DFT results

Task: estimate the r2SCAN+rVV10 result for the etch step *RuF3 + *F → RuF4(g) (the Ru is an adatom, and takes F from the terrace) on Ru(10-10) with a terrace F coverage of 1.1 nm⁻² (0.92 nm² cell) (remark: r2SCAN+rVV10's magnetism here may be an artefact; the initial surface has a lower form; the open-shell product is less sure).
Answer: zero-point correction to the reaction energy (to the separated products) 0.00 eV

Task: estimate the r2SCAN+rVV10 result for the reaction O-SiH3* + OH → O-SiH2* + H2O (hydrogen abstraction by a radical; following O-H* + SiH3(NiPr2) → O-SiH3* + HNiPr2; the grafted Si is bonded to one O of the surface) on low-cristobalite SiO2(101) carrying 4.9 single (Q³) SiOH groups per 100 Å² (1.63 nm² cell).
Answer: zero-point correction to the reaction energy (from the separated reactants to the separated products) 0.07 eV